RhInLi₂O₄ [P2/m, No. 10] by HSE06 hybrid DFT → calculated bandgap 3.2 eV
TmEr₃Li₄S₈ [R-3m, No. 166] by r2SCAN meta-GGA (remark: 4f levels left out) → calculated bandgap 2.4 eV
AmAlO₃ [I4/mcm, No. 140] by HSE06 hybrid DFT → calculated bandgap 2.5 eV
Al₅Ag₂ [R-3m, No. 166] by r2SCAN meta-GGA → calculated bandgap 0.0 eV
ZnFe₄Hf₅ [P4/mmm, No. 123] by r2SCAN meta-GGA → calculated bandgap 0.0 eV
IrRhTi₂Sb₂ [Pm, No. 6] by HSE06 hybrid DFT → calculated bandgap 1.6 eV
ZnCaH₄ [Cmcm, No. 63] by HSE06 hybrid DFT → calculated bandgap 4.1 eV
W₂GdCsO₈ [P-3m1, No. 164] by HSE06 hybrid DFT → calculated bandgap 6.1 eV